Computed values

Within revPBE, tetragonal PbTiO3 (P4mm) (-1.5% uniaxial strain along [110]) is found to have a strain-induced change in total energy of 1.759 meV per atom and a uniaxial tensile stress (negative in compression) of -2.526 GPa.

Ga3P2As (P3m1) ([11-20], [0001] shear strain component = +4.5%) was studied in GFN1-xTB (tight binding), where its strain-induced change in total energy equals 4.558 meV per atom and its shearing stress equals 1.421 GPa.

Within PBE+D3(BJ), BaCa3O4 (C2/m) ((010)-plane biaxial strain: -2.25%, cell clamped out of plane) is found to have a strain-induced change in total energy of 11.42 meV per atom and a half-trace of the in-plane stress tensor (compression negative) of -5.390 GPa.

Within r²SCAN, TaRu3 (Pm-3m) (+1.5% uniaxial deformation along [110]) (remark: doubtful: the k-mesh, or the interpolation on it, may be too coarse) is found to have a strain-induced change in total energy of 3.330 meV per atom and a uniaxial tensile stress (negative in compression) of 5.138 GPa.

Within GGA-PBEsol, shandite Co3InSnS2 ([11-20], [0001] shear strain component = +2.25%) is found to have a strain-induced change in total energy of 1.482 meV per atom and a shearing stress of 1.376 GPa.

GaAlN2 (P3m1) (biaxial ε∥ = -1.6%, (0001) plane) was studied in PET-OMat-S (machine-learned potential), where its strain-induced change in total energy equals 7.745 meV per atom and its half-trace of the in-plane stress tensor (compression negative) equals -7.214 GPa.

Within PBE+D3(BJ), WMoS3Se (P3m1) ((0001)-plane biaxial strain: +1.6%, cell clamped out of plane) is found to have a strain-induced change in total energy of 7.388 meV per atom and a half-trace of the in-plane stress tensor (compression negative) of 4.188 GPa.

Within DFT-LDA, GaInSb2 (P3m1) ((0001)-plane biaxial strain: +2%, cell clamped out of plane) (remark: doubtful) is found to have a strain-induced change in total energy of 8.552 meV per atom.

Within GGA-PBE, Mg7ZnO8 (P2/m) (biaxial ε∥ = -1.5%, (010) plane) is found to have a strain-induced change in total energy of 5.236 meV per atom and a half-trace of the in-plane stress tensor (compression negative) of -5.614 GPa.

A sheet of P (+0.8% biaxial strain in its plane) was studied in vdW-DF-C09, where its strain-induced change in total energy equals 1.219 meV per atom and its mean normal membrane stress (tension positive) equals 0.686 N/m.

Within rigid-ion Morse (force field), SnSiO4 (P21) (biaxial ε∥ = -1.5%, (010) plane) (remark: doubtful: it relaxed to a cell whose proportions differ from the given one's by over 8%) is found to have a strain-induced change in total energy of 1.034 meV per atom and a half-trace of the in-plane stress tensor (compression negative) of -0.810 GPa.

Within PET-OMat-S (machine-learned potential), L10 AuCu (P4/mmm) (-2% biaxial strain in the (001) plane) is found to have a strain-induced change in total energy of 2.083 meV per atom and a half-trace of the in-plane stress tensor (compression negative) of -1.381 GPa.

TiSi2O6 (C222) (+2% uniaxial deformation along [100]) was studied in GGA-PBEsol, where its strain-induced change in total energy equals 2.033 meV per atom and its uniaxial tensile stress (negative in compression) equals 2.140 GPa.

Mg2In2O5 (P63/mmc) (biaxial ε∥ = -1%, (11-20) plane) was studied in PET-MAD-S 1.6 (machine-learned potential), where its strain-induced change in total energy equals 1.378 meV per atom and its half-trace of the in-plane stress tensor (compression negative) equals -1.700 GPa.

olivine Mg2SiO4 (+1.6% uniaxial deformation along [100]) was studied in SevenNet-0 (machine-learned potential), where its strain-induced change in total energy equals 1.208 meV per atom and its uniaxial tensile stress (negative in compression) equals 2.259 GPa.

Within MACE-MPA-0 (machine-learned potential), Hf2ZrNbO8 (P-4m2) (-1.5% uniaxial deformation along [110]) is found to have a strain-induced change in total energy of 3.421 meV per atom and a uniaxial tensile stress (negative in compression) of -6.467 GPa.

Y2ScNbO7 (Cm) (biaxial ε∥ = -1.2%, (010) plane) was studied in PET-OMAD-S (machine-learned potential), where its strain-induced change in total energy equals 2.270 meV per atom and its half-trace of the in-plane stress tensor (compression negative) equals -1.971 GPa.

CdSiSeTe2 (R3m) (biaxial ε∥ = -1.2%, (0001) plane) was studied in DFT-LDA, where its strain-induced change in total energy equals 2.380 meV per atom and its half-trace of the in-plane stress tensor (compression negative) equals -1.369 GPa.

KIr4O8 (I4/m) (+2% uniaxial strain along [001], other dimensions held) was studied in MACE-MPA-0 (machine-learned potential), where its strain-induced change in total energy equals 4.647 meV per atom and its uniaxial tensile stress (negative in compression) equals 5.835 GPa.

Within AM05, AlPO4 (I-4) (+2.4% axial strain along [110] at fixed cross-section) is found to have a strain-induced change in total energy of 1.054 meV per atom and a uniaxial tensile stress (negative in compression) of 0.924 GPa.

Within GGA-PBEsol, BaZnOS (Cmcm) (-3% uniaxial deformation along [100]) is found to have a strain-induced change in total energy of 6.194 meV per atom and a uniaxial tensile stress (negative in compression) of -3.362 GPa.

Within MACE-MPA-0 (machine-learned potential), D022 TiAl3 (biaxial ε∥ = -1.5%, (001) plane) is found to have a strain-induced change in total energy of 6.581 meV per atom and a half-trace of the in-plane stress tensor (compression negative) of -4.703 GPa.

Within AM05, 2H-AlN ([0001], [1-100] shear strain component = +0.75%) is found to have a strain-induced change in total energy of 0.206 meV per atom and a shearing stress of 0.844 GPa.

Within Stillinger-Weber (force field), a two-dimensional (2D) nanosheet of MoSSe (-1% equibiaxial in-plane strain) is found to have a strain-induced change in total energy of 2.468 meV per atom and a mean normal membrane stress (tension positive) of -1.347 N/m.